First-principles data

1. zircon-type YVO$_4$, Sn dopant on a vanadium site (Sn$_{\mathrm{V}}$), 1 in 6: r2SCAN meta-GGA total magnetic moment per cell 1.001 Bohr magnetons, highest spin magnetic moment among all atomic sites 0.129 Bohr magnetons
2. CoNi2 [C2/c]: DFT (PBEsol) volume per atom 10.4 Å³ per atom
3. TaVAl$_6$ [P4/mmm, tetragonal], Ti dopant on a Ta site (Ti$_{\mathrm{Ta}}$), 1 in 4: DFT (PBEsol) substitution energy -0.42 eV
4. Ca$_2$Ni$_3$GaSi$_4$ [P-4m2, tetragonal], Sc dopant on a Ca site (ScCa), 1 in 8: r2SCAN meta-GGA substitution energy -0.65 eV
5. Ti$_6$AsPO [Cm, monoclinic]: DFT (PBEsol) E$_{form}$ -1.33 eV per atom
6. Mg$_2$La$_2$Sb$_2$N(100) surface [I4/mmm, tetragonal], 9.1 Å film: vdW-DF3-opt2 D(E) averaged from about 0.2 eV below to about 0.2 eV above E$_F$ 0.349 states/eV per atom
7. La$_2$AuZn$_4$Al$_3$ [P-4m2, tetragonal]: r2SCAN meta-GGA D(E) averaged from about 0.4 eV below to about 0.4 eV above E$_F$ 0.439 states/eV per atom
8. ScGa$_3$Al$_2$N$_6$ [P-4m2, tetragonal], neutral Al monovacancy (VAl), 48-atom cell: DSH theoretical HOMO-LUMO gap 1.980 eV, total magnetic moment per cell 1 Bohr magnetons, highest spin magnetic moment among all atomic sites 0.441 Bohr magnetons
9. Ta10W [C2/m], (100) surface, 17.5 Å film: DFT (PBEsol) E$_{vac}$ − E$_F$ 3.71 eV
10. Cu$_2$Te [C2/m, monoclinic], neutral Te on the Cu site (TeCu) (11-fold site), 24-atom cell, Cu-rich: PET-OMAD-S (machine-learned potential) (remark: doubtful: it includes the strain energy of another functional's geometry) defect formation energy 1.78 eV
11. Ba$_2$ZrRuO$_6$ [Fm-3m, cubic], neutral O monovacancy (VO), 30-atom cell: r2SCAN meta-GGA average outward relaxation of the first-neighbor shell around the defect 0.037 Å, max. displacement of host atoms 0.137 Å
12. Co$_3$Cu [P-6m2, hexagonal], Pd dopant on a Cu site (PdCu), 25% Pd: BEEF-vdW D(E) averaged from about 0.4 eV below to about 0.4 eV above E$_F$ 0.941 states/eV per atom, spin polarization ratio near the Fermi energy -65.26 %, total magnetic moment per cell 19.92 Bohr magnetons, highest spin magnetic moment among all atomic sites 1.760 Bohr magnetons
13. Mg$_4$RhPd$_2$Au(11-20) surface [R-3m, rhombohedral], 11.1 Å film: r2SCAN meta-GGA surface energy 1.22 J m-2
14. TaNb2N3 [Imm2], neutral N vacancy (site 2 of 4), 24-atom cell, from the pure elements: r2SCAN meta-GGA defect formation energy 5.07 eV
15. SrPdAuSi$_2$ [I-4m2, tetragonal], In dopant on a Si site (InSi), 1 in 10: r2SCAN+SOC substitution energy 0.00 eV
16. TiTaCN [R3m, rhombohedral], O dopant on a C site (OC), 1 in 7: r2SCAN-L D(E) averaged from about 0.4 eV below to about 0.4 eV above E$_F$ 0.383 states/eV per atom